Computed values

formula & symmetry & functional & volume [Å³ per atom] \\
\hline
Au3PbSi & Amm2 & PBEsol & 21 \\
NaMg$_4$AlP$_4$ & C2/m & r²SCAN & 20 \\